Calculated properties

* monoclinic ZrHfO₄ (space group Pc, No. 7): DFT (LDA) mean atomic volume 11.2 Å^3/atom
* Ni2CuAg3 (space group Amm2): EAM (force field) mean atomic volume 14.7 Å^3/atom
* monoclinic In₂Al₅ (space group C2/m, No. 12): DFT (LDA) mean atomic volume 18.8 Å^3/atom
* B2 cobalt aluminide: DFT (LDA) mean atomic volume 10.9 Å^3/atom